Crystal & System & Functional & Remark & Arrhenius parameter E$_a$ of molecular desorption at 400 °C [eV] & log10 k$_{des}$ (k$_{des}$ in s⁻¹) for desorption of the intact molecule at 250 °C & log10 k$_{des}$ (k$_{des}$ in s⁻¹) for desorption of the intact molecule at 400 °C & log10 k$_{des}$ (k$_{des}$ in s⁻¹) for desorption of the intact molecule at 550 °C \\
\hline
amorphous SiO$_2$ surface bearing 4.1 OH groups per nm² & MoCl5 adsorbed on a full inhibitor layer of pinacolborane (bound by HBpin + H* → BC6H12O2* + H2; 2.8 per nm²), 1.45 nm² periodic slab model & transition-state theory on optB88-vdW//r2SCAN+rVV10 & not checked against measurements; one patch of a glass that a learned potential made; the reference layer relaxed to a lower form; the slab has a lower form; with estimated vibrations & 0.71 & 9.6 & 11.2 & 12.2 \\